crystal	symmetry	case	functional	remark	surface energy σ [J/m^2]
Cs2OsO2Cl4(100) surface	I4/mmm, tetragonal	thickness t = 14.4 Å	HISS	doubtful: it includes the strain energy of another functional's geometry	0.09
Hg2Zn3Se4Te	Imm2	(010) surface, 6.3 Å film	DFT-r2SCAN	-	0.32
AuAl	Pnma	(010) surface, 7.0 Å film	PET-OMAD-S (machine-learned potential)	-	1.23
TlCu3S2(110) surface	C2/m, monoclinic	thickness t = 10.9 Å	DFT-HSE06	doubtful: it includes the strain energy of another functional's geometry	0.26
FeNi2(110) surface	I4/mmm, tetragonal	thickness t = 5.2 Å	r2SCAN+rVV10	doubtful: it includes the strain energy of another functional's geometry	2.84
TiMoN	P4/nmm	(100) surface, 6.1 Å film	MS1	doubtful: it includes the strain energy of another functional's geometry	2.91
MoNiAs(10-10) surface	P-62m, hexagonal	thickness t = 20.6 Å	DFT (LDA)	doubtful: it includes the strain energy of another functional's geometry	2.33
SrPt2CuGa(100) surface	I-4m2, tetragonal	thickness t = 6.3 Å	PBEsol+SOC	-	1.15
NbRh2Al3(110) surface	P4/mmm, tetragonal	thickness t = 10.4 Å	MS-PBEl	doubtful: it includes the strain energy of another functional's geometry	2.07
ZrNb2Mo2(001) surface	Cmcm, orthorhombic	thickness t = 4.7 Å	HSE03	doubtful: it includes the strain energy of another functional's geometry	2.31
Ta2MoN3(11-20) surface	P-6m2, hexagonal	thickness t = 7.3 Å	DFT-HSE06	doubtful: it includes the strain energy of another functional's geometry	2.76
AgAl	Pmmn	(001) surface, 9.4 Å film	PET-OMat-S (machine-learned potential)	-	1.12
RbKSc2As2O(100) surface	I4mm, tetragonal	thickness t = 8.7 Å	r2SCAN+D3(BJ)-ATM	doubtful: it includes the strain energy of another functional's geometry	0.95
LaPtAuAl5(100) surface	Imm2, orthorhombic	thickness t = 8.3 Å	PET-OMat-S (machine-learned potential)	-	1.05
Y6C2N(010) surface	C2/m, monoclinic	thickness t = 7.1 Å	r2SCAN+SOC	doubtful: it includes the strain energy of another functional's geometry	1.37
BaLaCuS3(010) surface	P21/m, monoclinic	thickness t = 8.1 Å	DFT-PBEsol	-	0.72
SrCa2Zn2Ga2(11-20) surface	R-3m, rhombohedral	thickness t = 11.2 Å	HSE12	doubtful: it includes the strain energy of another functional's geometry	0.88
TlSe-type thallium monosulfide(100) surface	-	thickness t = 7.7 Å	SevenNet-l3i5 (machine-learned potential)	-	0.11
Mg3Zn2Sn(110) surface	P4/mmm, tetragonal	thickness t = 7.0 Å	DFT-HSE06	doubtful: it includes the strain energy of another functional's geometry	0.60
Nb6Mo5Co(001) surface	Immm, orthorhombic	thickness t = 6.7 Å	DFT-PBEsol	-	3.03
Y3PTe2(10-10) surface	P-3m1, trigonal	thickness t = 10.7 Å	DFT-PBEsol	-	1.16
V5GaAl2(100) surface	I4/mmm, tetragonal	thickness t = 5.5 Å	DFT-PBEsol	-	2.16
MnNiSn	F-43m	(110) surface, 4.1 Å film	SevenNet-0 (machine-learned potential)	-	1.14
WPd4Au	Pmmm	(110) surface, 4.5 Å film	HSE12	doubtful: it includes the strain energy of another functional's geometry	1.42
InPd4Sb3	Imm2	(100) surface, 8.1 Å film	PET-MAD-S 1.6 (machine-learned potential)	-	0.88
SrAu2SiSe4(100) surface	I222, orthorhombic	thickness t = 16.4 Å	HISS	doubtful: it includes the strain energy of another functional's geometry	0.40
Co4PdNi(11-20) surface	P3m1, trigonal	thickness t = 6.3 Å	DFT-r2SCAN	-	2.14
CoPt2Cu(11-20) surface	R3m, rhombohedral	thickness t = 6.7 Å	PET-OMat-S (machine-learned potential)	-	2.07
Ru2RhCoAl4(11-20) surface	R3m, rhombohedral	thickness t = 8.3 Å	DFT-r2SCAN	doubtful: it includes the strain energy of another functional's geometry	2.47
TiRhCu(110) surface	I4mm, tetragonal	thickness t = 6.7 Å	PET-OMat-S (machine-learned potential)	-	1.69
RhSnTe(110) surface	P21/c, monoclinic	thickness t = 8.8 Å	PET-OMAD-S+D3(BJ) (machine-learned potential)	-	1.69
Sc3Pt2Ag3(10-10) surface	P-62m, hexagonal	thickness t = 18.8 Å	DFT-HSE06	doubtful: it includes the strain energy of another functional's geometry	1.75